First-principles data

With hybrid DFT (HSE06), we obtain for rhombohedral IrKSe2 (space group R3m) a volume per atom of 23.0 Å3/atom. Calculations on rhombohedral PbSe2Sr (space group R-3m) with PET-MAD-S 1.6 (machine-learned potential) yield a bulk modulus B0 of 47 GPa. Calculations on tetragonal CoNiS2 (space group P-4m2) with HISS yield a magnetic moment of 0.25 μB per atom. With DFT (PBEsol), we obtain for rhombohedral O6STe (space group R-3) (on the lattice of TeSeO6) (remark: without LO-TO splitting) a highest Γ-point phonon frequency of 668 1/cm.